La<sub>2</sub>NP (#166)
functional: PET-MAD-S 1.6 (machine-learned potential)
cell volume per atom: 22.0 Å³/atom

ordered W<sub>0.75</sub>Mo<sub>0.25</sub>Se<sub>2</sub> (#44), -3% biaxial strain in the (010) plane
functional: PBE+D3(BJ)
cell volume per atom: 18.9 Å³/atom